Calculated properties

Formula & System & Theory & Remark & Isotropic hyperfine coupling a_iso of gallium-69 [MHz] & ⁶⁹Ga principal HFCC (smallest in magnitude) [MHz] & Intermediate-magnitude ⁶⁹Ga A-tensor principal component [MHz] & Largest-magnitude principal component of the gallium-69 hyperfine interaction [MHz] \\
\hline
amorphous Ga2O3 & Ga atom (neighbours O at 1.86, 1.88 and 1.89 Å; nearest metal Ga at 2.92 Å; 1.85 Å from the defect) with the most spin in its sphere at an O vacancy (charge +1; the missing O was bonded to 3 Ga; nearest metals Ga at 1.8 Å, Ga at 1.8 Å, Ga at 1.9 Å, Ga at 3.4 Å and Ga at 3.5 Å) & HSE06 on r²SCAN geometries & not checked against measurements; a learned potential made the glass; this method's Ga and In couplings were 30 to 70% too small in two measured radicals; the isotropic part lacks core polarization; this form is never the stable one in HSE06 & 2562 & 2485 & 2486 & 2716 \\